Calculated properties

hybrid DFT (HSE06) predicts that Cd$_5$Hg$_2$S$_6$Se (Imm2) (-1% [100] uniaxial strain) (remark: without LO-TO splitting) has a maximum zone-center phonon frequency (no LO-TO splitting) of 292 1/cm.

HSE06+D3(BJ) predicts that SrBi2O4 (R-3m) (+4.5% uniaxial strain along [11-20], other dimensions held) (remark: without LO-TO splitting) has a maximum zone-center phonon frequency (no LO-TO splitting) of 715 1/cm.

PET-OMAD-S (machine-learned potential) predicts that InAl$_2$PAs$_2$ (P3m1) (remark: without LO-TO splitting) has a maximum zone-center phonon frequency (no LO-TO splitting) of 412 1/cm.

PET-OMat-S (machine-learned potential) gives NaAg$_2$Cl$_3$ (I4/mmm) (remark: without LO-TO splitting) a maximum zone-center phonon frequency (no LO-TO splitting) of 171 1/cm.

hybrid DFT (HSE06) predicts that Sn$_3$C$_5$ (P-43m) (remark: without LO-TO splitting) has a maximum zone-center phonon frequency (no LO-TO splitting) of 718 1/cm.

DFT (PBEsol) gives cristobalite-type PNO (I2$_1$2$_1$2$_1$) ((010) in-plane biaxial strain of +1%) (remark: without LO-TO splitting) a maximum zone-center phonon frequency (no LO-TO splitting) of 1262 1/cm.

HISS gives MgScAgNi (F-43m) (remark: without LO-TO splitting) a maximum zone-center phonon frequency (no LO-TO splitting) of 267 1/cm.

DFT (r2SCAN) gives Na3AgCl3Br (Pm-3m) (remark: without LO-TO splitting) a maximum zone-center phonon frequency (no LO-TO splitting) of 210 1/cm.